Calculated properties

Within binary-encounter-Bethe (BEB) theory on G0W0 levels//ωB97X-D3(BJ), gaseous SnMe2 (name: dimethyltin) (remark: not checked against measurements) is found to have an electron-impact total ionization cross section (TICS) at 70 eV of 11.5 Å², an electron-impact total ionization cross section (TICS) at 100 eV of 10.7 Å², an electron-impact total ionization cross section (TICS) at 200 eV of 7.98 Å², an electron-impact total ionization cross section (TICS) at 500 eV of 4.46 Å² and an electron-impact total ionization cross section (TICS) at 1000 eV of 2.65 Å².

gaseous PI (name: phosphorus monoiodide) was studied in binary-encounter-Bethe (BEB) theory on G0W0 levels//ωB97X-D3(BJ) (remark: not checked against measurements), where its electron-impact total ionization cross section (TICS) at 70 eV equals 9.32 Å², its electron-impact total ionization cross section (TICS) at 100 eV equals 8.44 Å², its electron-impact total ionization cross section (TICS) at 200 eV equals 6.04 Å², its electron-impact total ionization cross section (TICS) at 500 eV equals 3.27 Å² and its electron-impact total ionization cross section (TICS) at 1000 eV equals 1.92 Å².

Within binary-encounter-Bethe (BEB) theory on G0W0 levels//ωB97X-D3(BJ), gaseous GeMe3(OtBu) (name: (tert-butoxy)trimethylgermane) (remark: not checked against measurements) is found to have an electron-impact total ionization cross section (TICS) at 70 eV of 26.8 Å², an electron-impact total ionization cross section (TICS) at 100 eV of 25.9 Å², an electron-impact total ionization cross section (TICS) at 200 eV of 20.4 Å², an electron-impact total ionization cross section (TICS) at 500 eV of 11.9 Å² and an electron-impact total ionization cross section (TICS) at 1000 eV of 7.16 Å².

Within binary-encounter-Bethe (BEB) theory on G0W0 levels//ωB97X-D3(BJ), gaseous SiH2(nPr) (name: dihydrido(propyl)silicon) (remark: not checked against measurements) is found to have an electron-impact total ionization cross section (TICS) at 70 eV of 13.4 Å², an electron-impact total ionization cross section (TICS) at 100 eV of 12.7 Å², an electron-impact total ionization cross section (TICS) at 200 eV of 9.72 Å², an electron-impact total ionization cross section (TICS) at 500 eV of 5.53 Å² and an electron-impact total ionization cross section (TICS) at 1000 eV of 3.31 Å².

gaseous MoHCl2 (name: dichlorohydridomolybdenum) was studied in binary-encounter-Bethe (BEB) theory on G0W0 levels//ωB97X-D3(BJ) (remark: not checked against measurements), where its electron-impact total ionization cross section (TICS) at 70 eV equals 12.7 Å², its electron-impact total ionization cross section (TICS) at 100 eV equals 12.2 Å², its electron-impact total ionization cross section (TICS) at 200 eV equals 9.46 Å², its electron-impact total ionization cross section (TICS) at 500 eV equals 5.46 Å² and its electron-impact total ionization cross section (TICS) at 1000 eV equals 3.28 Å².

gaseous AlCl(OtBu) (name: (tert-butoxo)chloroaluminium) was studied in binary-encounter-Bethe (BEB) theory on G0W0 levels//ωB97X-D3(BJ) (remark: not checked against measurements), where its electron-impact total ionization cross section (TICS) at 70 eV equals 19.7 Å², its electron-impact total ionization cross section (TICS) at 100 eV equals 19.0 Å², its electron-impact total ionization cross section (TICS) at 200 eV equals 14.9 Å², its electron-impact total ionization cross section (TICS) at 500 eV equals 8.64 Å² and its electron-impact total ionization cross section (TICS) at 1000 eV equals 5.21 Å².

gaseous AlCpMe2 (name: (cyclopentadienyl)dimethylaluminium) was studied in binary-encounter-Bethe (BEB) theory on G0W0 levels//ωB97X-D3(BJ) (remark: not checked against measurements), where its electron-impact total ionization cross section (TICS) at 70 eV equals 21.9 Å², its electron-impact total ionization cross section (TICS) at 100 eV equals 21.0 Å², its electron-impact total ionization cross section (TICS) at 200 eV equals 16.2 Å², its electron-impact total ionization cross section (TICS) at 500 eV equals 9.31 Å² and its electron-impact total ionization cross section (TICS) at 1000 eV equals 5.59 Å².

gaseous ZnCl(Me-amd) (name: chloro(N,N'-dimethylacetamidinato)zinc) was studied in binary-encounter-Bethe (BEB) theory on G0W0 levels//ωB97X-D3(BJ) (remark: not checked against measurements), where its electron-impact total ionization cross section (TICS) at 70 eV equals 20.8 Å², its electron-impact total ionization cross section (TICS) at 100 eV equals 20.6 Å², its electron-impact total ionization cross section (TICS) at 200 eV equals 17.1 Å², its electron-impact total ionization cross section (TICS) at 500 eV equals 10.5 Å² and its electron-impact total ionization cross section (TICS) at 1000 eV equals 6.56 Å².

Within binary-encounter-Bethe (BEB) theory on G0W0 levels//ωB97X-D3(BJ), gaseous Se(OMe) (name: methoxoselenium) (remark: not checked against measurements) is found to have an electron-impact total ionization cross section (TICS) at 70 eV of 8.99 Å², an electron-impact total ionization cross section (TICS) at 100 eV of 8.67 Å², an electron-impact total ionization cross section (TICS) at 200 eV of 6.81 Å², an electron-impact total ionization cross section (TICS) at 500 eV of 3.97 Å² and an electron-impact total ionization cross section (TICS) at 1000 eV of 2.40 Å².

Within binary-encounter-Bethe (BEB) theory on G0W0 levels//ωB97X-D3(BJ), gaseous CrO (name: chromium monoxide) (remark: not checked against measurements) is found to have an electron-impact total ionization cross section (TICS) at 70 eV of 6.13 Å², an electron-impact total ionization cross section (TICS) at 100 eV of 6.17 Å², an electron-impact total ionization cross section (TICS) at 200 eV of 5.30 Å², an electron-impact total ionization cross section (TICS) at 500 eV of 3.37 Å² and an electron-impact total ionization cross section (TICS) at 1000 eV of 2.12 Å².

Within binary-encounter-Bethe (BEB) theory on G0W0 levels//ωB97X-D3(BJ), gaseous SnCl2(OMe2) (name: dichloro(dimethyl ether)tin) (remark: not checked against measurements) is found to have an electron-impact total ionization cross section (TICS) at 70 eV of 19.2 Å², an electron-impact total ionization cross section (TICS) at 100 eV of 18.3 Å², an electron-impact total ionization cross section (TICS) at 200 eV of 14.1 Å², an electron-impact total ionization cross section (TICS) at 500 eV of 8.10 Å² and an electron-impact total ionization cross section (TICS) at 1000 eV of 4.87 Å².

gaseous MgPhCl (name: chloro(phenyl)magnesium) was studied in binary-encounter-Bethe (BEB) theory on G0W0 levels//ωB97X-D3(BJ) (remark: not checked against measurements), where its electron-impact total ionization cross section (TICS) at 70 eV equals 20.6 Å², its electron-impact total ionization cross section (TICS) at 100 eV equals 19.6 Å², its electron-impact total ionization cross section (TICS) at 200 eV equals 15.1 Å², its electron-impact total ionization cross section (TICS) at 500 eV equals 8.63 Å² and its electron-impact total ionization cross section (TICS) at 1000 eV equals 5.18 Å².

gaseous SiI(OMe)3 (name: iodotrimethoxysilane) was studied in binary-encounter-Bethe (BEB) theory on G0W0 levels//ωB97X-D3(BJ) (remark: not checked against measurements), where its electron-impact total ionization cross section (TICS) at 70 eV equals 21.9 Å², its electron-impact total ionization cross section (TICS) at 100 eV equals 21.3 Å², its electron-impact total ionization cross section (TICS) at 200 eV equals 17.0 Å², its electron-impact total ionization cross section (TICS) at 500 eV equals 10.0 Å² and its electron-impact total ionization cross section (TICS) at 1000 eV equals 6.08 Å².

gaseous SiHFI (name: fluoroiodosilyl radical) was studied in binary-encounter-Bethe (BEB) theory on G0W0 levels//ωB97X-D3(BJ) (remark: not checked against measurements), where its electron-impact total ionization cross section (TICS) at 70 eV equals 9.71 Å², its electron-impact total ionization cross section (TICS) at 100 eV equals 9.17 Å², its electron-impact total ionization cross section (TICS) at 200 eV equals 7.03 Å², its electron-impact total ionization cross section (TICS) at 500 eV equals 4.04 Å² and its electron-impact total ionization cross section (TICS) at 1000 eV equals 2.43 Å².

gaseous Ru(vtms)(CO)4 (name: tetracarbonyl(vinyltrimethylsilane)ruthenium) was studied in binary-encounter-Bethe (BEB) theory on G0W0 levels//ωB97X-D3(BJ) (remark: not checked against measurements), where its electron-impact total ionization cross section (TICS) at 70 eV equals 36.3 Å², its electron-impact total ionization cross section (TICS) at 100 eV equals 35.7 Å², its electron-impact total ionization cross section (TICS) at 200 eV equals 28.9 Å², its electron-impact total ionization cross section (TICS) at 500 eV equals 17.3 Å² and its electron-impact total ionization cross section (TICS) at 1000 eV equals 10.5 Å².

Within binary-encounter-Bethe (BEB) theory on G0W0 levels//ωB97X-D3(BJ), gaseous Ni(O2CH) (name: (formato)nickel) (remark: not checked against measurements) is found to have an electron-impact total ionization cross section (TICS) at 70 eV of 9.56 Å², an electron-impact total ionization cross section (TICS) at 100 eV of 9.91 Å², an electron-impact total ionization cross section (TICS) at 200 eV of 8.95 Å², an electron-impact total ionization cross section (TICS) at 500 eV of 6.01 Å² and an electron-impact total ionization cross section (TICS) at 1000 eV of 3.89 Å².

gaseous GeMeBr (name: bromo(methyl)germanium) was studied in binary-encounter-Bethe (BEB) theory on G0W0 levels//ωB97X-D3(BJ) (remark: not checked against measurements), where its electron-impact total ionization cross section (TICS) at 70 eV equals 11.6 Å², its electron-impact total ionization cross section (TICS) at 100 eV equals 10.8 Å², its electron-impact total ionization cross section (TICS) at 200 eV equals 7.96 Å², its electron-impact total ionization cross section (TICS) at 500 eV equals 4.42 Å² and its electron-impact total ionization cross section (TICS) at 1000 eV equals 2.62 Å².

Within binary-encounter-Bethe (BEB) theory on G0W0 levels//ωB97X-D3(BJ), gaseous HNsBu2 (name: di-sec-butylamine) (remark: not checked against measurements) is found to have an electron-impact total ionization cross section (TICS) at 70 eV of 26.3 Å², an electron-impact total ionization cross section (TICS) at 100 eV of 25.5 Å², an electron-impact total ionization cross section (TICS) at 200 eV of 20.1 Å², an electron-impact total ionization cross section (TICS) at 500 eV of 11.7 Å² and an electron-impact total ionization cross section (TICS) at 1000 eV of 7.05 Å².

Within binary-encounter-Bethe (BEB) theory on G0W0 levels//ωB97X-D3(BJ), gaseous GeMe(vinyl) (name: methyl(vinyl)germanium) (remark: not checked against measurements) is found to have an electron-impact total ionization cross section (TICS) at 70 eV of 12.7 Å², an electron-impact total ionization cross section (TICS) at 100 eV of 12.0 Å², an electron-impact total ionization cross section (TICS) at 200 eV of 9.07 Å², an electron-impact total ionization cross section (TICS) at 500 eV of 5.14 Å² and an electron-impact total ionization cross section (TICS) at 1000 eV of 3.07 Å².

Within binary-encounter-Bethe (BEB) theory on G0W0 levels//ωB97X-D3(BJ), gaseous Ru(C2Me2)(CO)4 (name: (2-butyne)tetracarbonylruthenium) (remark: not checked against measurements) is found to have an electron-impact total ionization cross section (TICS) at 70 eV of 28.6 Å², an electron-impact total ionization cross section (TICS) at 100 eV of 28.4 Å², an electron-impact total ionization cross section (TICS) at 200 eV of 23.4 Å², an electron-impact total ionization cross section (TICS) at 500 eV of 14.1 Å² and an electron-impact total ionization cross section (TICS) at 1000 eV of 8.67 Å².

gaseous SnH3(OiPr) (name: trihydrido(isopropoxo)tin) was studied in binary-encounter-Bethe (BEB) theory on G0W0 levels//ωB97X-D3(BJ) (remark: not checked against measurements), where its electron-impact total ionization cross section (TICS) at 70 eV equals 15.7 Å², its electron-impact total ionization cross section (TICS) at 100 eV equals 15.2 Å², its electron-impact total ionization cross section (TICS) at 200 eV equals 11.9 Å², its electron-impact total ionization cross section (TICS) at 500 eV equals 6.88 Å² and its electron-impact total ionization cross section (TICS) at 1000 eV equals 4.15 Å².

gaseous InMe2(OCH2CF3) (name: dimethyl(2,2,2-trifluoroethoxo)indium) was studied in binary-encounter-Bethe (BEB) theory on G0W0 levels//ωB97X-D3(BJ) (remark: not checked against measurements), where its electron-impact total ionization cross section (TICS) at 70 eV equals 19.3 Å², its electron-impact total ionization cross section (TICS) at 100 eV equals 19.7 Å², its electron-impact total ionization cross section (TICS) at 200 eV equals 16.8 Å², its electron-impact total ionization cross section (TICS) at 500 eV equals 10.6 Å² and its electron-impact total ionization cross section (TICS) at 1000 eV equals 6.61 Å².

Within binary-encounter-Bethe (BEB) theory on G0W0 levels//ωB97X-D3(BJ), gaseous CH2=C=O (name: ketene) (remark: not checked against measurements) is found to have an electron-impact total ionization cross section (TICS) at 70 eV of 5.63 Å², an electron-impact total ionization cross section (TICS) at 100 eV of 5.64 Å², an electron-impact total ionization cross section (TICS) at 200 eV of 4.67 Å², an electron-impact total ionization cross section (TICS) at 500 eV of 2.83 Å² and an electron-impact total ionization cross section (TICS) at 1000 eV of 1.74 Å².

gaseous ScCl2(NEt2) (name: dichloro(diethylamido)scandium) was studied in binary-encounter-Bethe (BEB) theory on G0W0 levels//ωB97X-D3(BJ) (remark: not checked against measurements), where its electron-impact total ionization cross section (TICS) at 70 eV equals 24.5 Å², its electron-impact total ionization cross section (TICS) at 100 eV equals 23.7 Å², its electron-impact total ionization cross section (TICS) at 200 eV equals 18.6 Å², its electron-impact total ionization cross section (TICS) at 500 eV equals 10.8 Å² and its electron-impact total ionization cross section (TICS) at 1000 eV equals 6.52 Å².

gaseous TiCl2(NMe2) (name: dichloro(dimethylamido)titanium) was studied in binary-encounter-Bethe (BEB) theory on G0W0 levels//ωB97X-D3(BJ) (remark: not checked against measurements), where its electron-impact total ionization cross section (TICS) at 70 eV equals 18.9 Å², its electron-impact total ionization cross section (TICS) at 100 eV equals 18.3 Å², its electron-impact total ionization cross section (TICS) at 200 eV equals 14.5 Å², its electron-impact total ionization cross section (TICS) at 500 eV equals 8.46 Å² and its electron-impact total ionization cross section (TICS) at 1000 eV equals 5.12 Å².

Within binary-encounter-Bethe (BEB) theory on G0W0 levels//ωB97X-D3(BJ), gaseous AsH2(tBu) (name: (tert-butyl)arsine) (remark: not checked against measurements) is found to have an electron-impact total ionization cross section (TICS) at 70 eV of 16.8 Å², an electron-impact total ionization cross section (TICS) at 100 eV of 16.0 Å², an electron-impact total ionization cross section (TICS) at 200 eV of 12.3 Å², an electron-impact total ionization cross section (TICS) at 500 eV of 7.00 Å² and an electron-impact total ionization cross section (TICS) at 1000 eV of 4.20 Å².

gaseous GeHCl (name: chlorogermylene) was studied in binary-encounter-Bethe (BEB) theory on G0W0 levels//ωB97X-D3(BJ) (remark: not checked against measurements), where its electron-impact total ionization cross section (TICS) at 70 eV equals 7.83 Å², its electron-impact total ionization cross section (TICS) at 100 eV equals 7.24 Å², its electron-impact total ionization cross section (TICS) at 200 eV equals 5.34 Å², its electron-impact total ionization cross section (TICS) at 500 eV equals 2.95 Å² and its electron-impact total ionization cross section (TICS) at 1000 eV equals 1.74 Å².

gaseous TeH(SiH3) (name: hydrido(silyl)tellurium) was studied in binary-encounter-Bethe (BEB) theory on G0W0 levels//ωB97X-D3(BJ) (remark: not checked against measurements), where its electron-impact total ionization cross section (TICS) at 70 eV equals 10.6 Å², its electron-impact total ionization cross section (TICS) at 100 eV equals 9.64 Å², its electron-impact total ionization cross section (TICS) at 200 eV equals 6.90 Å², its electron-impact total ionization cross section (TICS) at 500 eV equals 3.74 Å² and its electron-impact total ionization cross section (TICS) at 1000 eV equals 2.19 Å².

gaseous PH2(NHMe) (name: (methylamino)phosphine) was studied in binary-encounter-Bethe (BEB) theory on G0W0 levels//ωB97X-D3(BJ) (remark: not checked against measurements), where its electron-impact total ionization cross section (TICS) at 70 eV equals 10.1 Å², its electron-impact total ionization cross section (TICS) at 100 eV equals 9.70 Å², its electron-impact total ionization cross section (TICS) at 200 eV equals 7.50 Å², its electron-impact total ionization cross section (TICS) at 500 eV equals 4.30 Å² and its electron-impact total ionization cross section (TICS) at 1000 eV equals 2.58 Å².

gaseous Hf(NHtBu)(OMe)3 (name: (tert-butylamido)trimethoxohafnium) was studied in binary-encounter-Bethe (BEB) theory on Hartree-Fock orbitals with an ωB97M-V threshold (remark: not checked against measurements), where its electron-impact total ionization cross section (TICS) at 70 eV equals 29.2 Å², its electron-impact total ionization cross section (TICS) at 100 eV equals 29.0 Å², its electron-impact total ionization cross section (TICS) at 200 eV equals 23.7 Å², its electron-impact total ionization cross section (TICS) at 500 eV equals 14.2 Å² and its electron-impact total ionization cross section (TICS) at 1000 eV equals 8.67 Å².

gaseous SbMe2(NHtBu) (name: (tert-butylamido)dimethylantimony) was studied in binary-encounter-Bethe (BEB) theory on G0W0 levels//ωB97X-D3(BJ) (remark: not checked against measurements), where its electron-impact total ionization cross section (TICS) at 70 eV equals 26.0 Å², its electron-impact total ionization cross section (TICS) at 100 eV equals 24.9 Å², its electron-impact total ionization cross section (TICS) at 200 eV equals 19.3 Å², its electron-impact total ionization cross section (TICS) at 500 eV equals 11.1 Å² and its electron-impact total ionization cross section (TICS) at 1000 eV equals 6.65 Å².

gaseous GeH2(OMe2) (name: (dimethyl ether)dihydridogermanium) was studied in binary-encounter-Bethe (BEB) theory on G0W0 levels//ωB97X-D3(BJ) (remark: not checked against measurements), where its electron-impact total ionization cross section (TICS) at 70 eV equals 12.9 Å², its electron-impact total ionization cross section (TICS) at 100 eV equals 12.3 Å², its electron-impact total ionization cross section (TICS) at 200 eV equals 9.45 Å², its electron-impact total ionization cross section (TICS) at 500 eV equals 5.44 Å² and its electron-impact total ionization cross section (TICS) at 1000 eV equals 3.28 Å².